compound, system, theory, remark, result
single gas-phase pair of neutral Lu and Re atoms, "most stable electronic state found, plus sign indicates excess positive charge on the Re side", scalar-relativistic r2SCAN, -, electric dipole moment at an internuclear distance of 0.4 Å -2.96 D; electric dipole moment at an internuclear distance of 0.45 Å 1.88 D; electric dipole moment at an internuclear distance of 0.5 Å -0.70 D; electric dipole moment at an internuclear distance of 0.6 Å 0.93 D; electric dipole moment at an internuclear distance of 0.7 Å 0.65 D; electric dipole moment at an internuclear distance of 0.8 Å 0.28 D
gaseous Ho(C12H19N2)3 (C12H19N2 has SMILES CC(C)N=C(C#CC1CC1)[N-]C(C)C), "from the P1̄ crystal, 2 f.u. per primitive cell, disorder replaced by an ordered model", rev-vdW-DF2, -, permanent dipole moment 1.33 D; average Ho–N bond length 2.355 Å
gaseous Hf(CH3O)2Cl2, -, ωB97X-D3(BJ), -, total dipole moment 4.16 D
gaseous WBrF4, -, ωB97X-D3(BJ), -, total dipole moment 0.29 D
gaseous TaH3CpCl, -, ωB97X-D3(BJ), -, total dipole moment 3.97 D
gaseous Nb(CH3CH(CH3)O)((CH3)3CN)(N(CH3)2)2, -, ωB97X-D3(BJ), -, total dipole moment 0.25 D
gaseous Ga(CH3CH(CH3)O)(CH3)2, -, ωB97X-D3(BJ), -, total dipole moment 1.55 D
gaseous Ru(OH)F4, -, ωB97X-D3(BJ), -, total dipole moment 1.69 D
gaseous Co(CO)(NO)(thf), name: carbonyl(nitrosyl)(tetrahydrofuran)cobalt, ωB97M-V without VV10//ωB97X-D3(BJ), spin-contaminated, permanent dipole moment 7.97 D
gaseous Rh(SiH2Cl)(C2H4)2(acac)Cl, acac: acetylacetonate, ωB97X-D3(BJ), -, total dipole moment 4.97 D
gaseous RuH(C6H6)(GeH3), -, ωB97X-D3(BJ), -, total dipole moment 4.92 D
gaseous Ni(thd)2(phen), "from the P1̄ crystal, 2 f.u. per primitive cell, disorder replaced by an ordered model", rev-vdW-DF2, -, permanent dipole moment 5.93 D; average Ni–O bond length 2.012 Å; average Ni–N bond length 2.047 Å